- Cu₂Mo₄O₁₃ (space group P2/c, #13): r²SCAN formation energy per atom -1.80 eV/atom
- MnCo₃Si₄ (space group R3, #146): r²SCAN formation energy per atom -0.41 eV/atom
- CaTi₂O₅ (space group Pnma, #62): HSE06 formation energy per atom -3.23 eV/atom
- Sr₂₃O₂₂(O₂)₂ (space group Pmmm, #47): r²SCAN formation energy per atom -2.76 eV/atom
- WMo₂Te₆ (space group Cmcm, #63): optB86b-vdW formation energy per atom -0.19 eV/atom
- Ba₅Sr₇Sc₂In₂Ir₄O₂₄ (space group P2, #3), no spin: r²SCAN formation energy per atom -2.53 eV/atom
- BiIn₃Se₆ (space group C2/m, #12): r2SCAN+rVV10 formation energy per atom -0.60 eV/atom
- LiAc2TaO6 (space group R-3): PBE0 formation energy per atom -3.23 eV/atom
- orthorhombic perovskite BaTiO₃: HSE06 formation energy per atom -3.23 eV/atom [measured: BaTiO3 (P4mm): formation enthalpy -1653 kJ/mol (298 K)]
- GaAl₂Se₃ (space group P-3c1, #165): r2SCAN+D4 formation energy per atom -0.79 eV/atom
- BaMgSi (space group P4/nmm, #129): PBEsol formation energy per atom -0.43 eV/atom
- EuGa₁₄SiAs₁₆ (space group I-42m, #121): r²SCAN formation energy per atom -0.41 eV/atom